Computed values

## SrNiCuSi2 (space group No. 119)
r²SCAN results
density of states at the Fermi energy: 0.52 per eV per atom

## Sc6GaSi2 (space group No. 71)
r²SCAN results
density of states at the Fermi energy: 0.59 per eV per atom

## KMg3In2 (space group No. 71)
r²SCAN results
density of states at the Fermi energy: 0.56 per eV per atom

## RhPd3 (space group Pm-3m)
r²SCAN results
density of states at the Fermi energy: 1.34 per eV per atom

## HfRu6Al5 (space group Immm)
r²SCAN results
density of states at the Fermi energy: 0.78 per eV per atom

## Sr9Ge3N2 (space group No. 164)
r²SCAN results
density of states at the Fermi energy: 0.47 per eV per atom

## Ba2Pd6BiTe (space group No. 12)
r2SCAN+rVV10 results
density of states at the Fermi energy: 0.36 per eV per atom

## Au4SnSb2 (space group No. 15)
r²SCAN results
density of states at the Fermi energy: 0.32 per eV per atom

## La3Pd3Ge8 (space group No. 12)
r²SCAN results
density of states at the Fermi energy: 0.36 per eV per atom

## Pd8Ge2As (space group No. 71)
r²SCAN results
density of states at the Fermi energy: 0.33 per eV per atom

## BaSrGa (space group No. 12)
r²SCAN results
density of states at the Fermi energy: 0.70 per eV per atom

## Tl3ScPu3S8 (space group No. 166)
r2SCAN+rVV10 results
density of states at the Fermi energy: 0.52 per eV per atom